Calculated properties

Crystal & Theory & Activation barrier from the separately adsorbed reactants [eV] \\
\hline
CH$_{3}$OH* + O* -> CH$_{3}$O* + OH* on Ru (10$\bar{1}$1) & RPBE//rev-vdW-DF2 & 0.51 \\